Compound; Space group; Method; Bulk modulus [GPa]
NaMo3O8; Amm2; r2SCAN meta-GGA; 206